DFT results

PET-OMAD-S (machine-learned potential) gives Ga$_{3}$AlN$_{3}$Sb (#156) an elastic stiffness coefficient c$_{11}$ of 220.9 GPa, an elastic stiffness coefficient c$_{12}$ of 88.85 GPa, an elastic stiffness coefficient c$_{13}$ of 38.90 GPa, an elastic stiffness coefficient c$_{33}$ of 157.9 GPa and an elastic stiffness coefficient c$_{44}$ of -106.7 GPa. PBEsol gives ordered Mg$_{0.5}$Cd$_{0.5}$Te (#122) a lowest ω$_{opt}$(Γ) (< 0 if imaginary) of 39.05 cm⁻¹. r2SCAN predicts that V3Pd2O9 (Cc) has a largest single-site spin moment (m$_{max}$) of 0.950 μ_B. PBEsol gives Hf2RuNiSi2 (R-3m) (remark: doubtful) a near-Fermi-level density of states (DOS, window half-width ≈ 0.2 eV) of 0.277 states/eV per atom. PBEsol predicts that RbYV$_{2}$O$_{6}$ (#123) has a DOS(E$_{F}$) of 0.337 states/eV per atom, an electron spin polarization in an energy window around E$_{F}$ of 55.42 % and a largest single-site spin moment (m$_{max}$) of 0.852 μ_B. PET-OMat-S (machine-learned potential) gives Re$_{6}$CdGeC$_{2}$ (#123) a mean atomic volume of 14.0 Å³ per atom. PBE gives Sr2FeO3F (P4/nmm) (+1% biaxial strain in the (001) plane) a perpendicular strain ε$_{⊥}$ along the (001) normal of -0.735 %. r2SCAN+rVV10 gives CoNi$_{4}$Si$_{10}$ (#166) a mean atomic volume of 12.7 Å³ per atom. PBE gives GaAlAsBi (#25) (+2% uniaxial strain along [001]) a mean atomic volume of 28.5 Å³ per atom. SevenNet-l3i5 (machine-learned potential) predicts that MnFeNi2 (Pmmm) (+2.25% shear strain between [001] and [010]) has a strain energy E$_{s}$ of 2.153 meV atom⁻¹ and a shear stress of 2.724 GPa. r2SCAN+rVV10 predicts that WRu3 (Pm-3m) (on the lattice of NbRu3) has a near-Fermi-level density of states (DOS, window half-width ≈ 0.2 eV) of 0.876 states/eV per atom, a mean Fermi velocity ⟨v$_{F}$⟩ of 4.967 10⁵ m/s, an arithmetic mean of the Voigt and Reuss shear moduli of 171.5 GPa, a Young's modulus (Voigt–Reuss–Hill average) of 432.4 GPa, an elastic stiffness coefficient c$_{11}$ of 449.6 GPa and an elastic stiffness coefficient c$_{12}$ of 226.1 GPa. WC predicts that PbZnSeTe (#156) has a calculated E$_{gap}$ of 0.43 eV.